Computed values

1. Ni(CH3CH(CH2)NC(CH3)NCH(CH3)CH3)(iPr-amd) adsorbed on Ni/Si-terminated NiSi(010) (axes b < a < c), iPr-amd: N,N'-diisopropylacetamidinate: rev-vdW-DF2 (remark: the surface itself rearranges; some starts fell apart, so it may be short-lived) net Bader charge on the adsorbate -1.89 e, work function change on adsorption (one adsorbate per 1.73 nm²) -1.50 eV, highest harmonic wavenumber of the adsorbate 3137 cm-1
2. NaCl-type CaO with 8 Sr substituted for Ca per 16 formula units, one quasi-random cell, stress-free, space group P1, pseudocubic axes a ≤ b ≤ c: r2SCAN+rVV10 (remark: this method missed its lab check) soft-mode frequency along a 187 cm-1, soft-mode frequency along b 178 cm-1, soft-mode frequency along c 181 cm-1, soft-mode share of the ionic permittivity along a 0.20, soft-mode share of the ionic permittivity along b 0.14, soft-mode share of the ionic permittivity along c 0.11
3. Hf$_{2}$Si$_{2}$O$_{5}$N$_{2}$ (amorphous), one H2O molecule: r2SCAN on r2SCAN+rVV10 geometries (remark: not checked against measurements; a learned potential made the glass; for the intact gas, which may also react with the glass; may be too low, as a cell with no path isn't counted; in some cells the gas reacts beyond the saddle, or a lower path may be missing) barrier to permeation (highest point of the easiest path through the glass, relative to the free gas, median over 4 cells) 2.05 eV, barrier to diffusion (highest point of the easiest path through the glass, relative to the lowest site, median over 4 cells) 2.91 eV
4. H interstitial near the HfO$_{2}$–Si(001) interface, 6.9 Å into the amorphous HfO2 from interface 2, the lower (001) face of Si against HfO2, bonded to 1 O at charge +1, bonded to 2 Hf at charge -1: HSE06 (remark: one site in one model) length of the H atom's shortest bond, to Hf (charge state -1) 1.877 Å